Calculated properties

| crystal | space group | method | volumetric mass density [g/cc] | decomposition energy (negative if stable) [meV atom⁻¹] |
|---|---|---|---|---|
| Ca3 Co2 O5 | #31 | r²SCAN+U | 4.06 | 23 |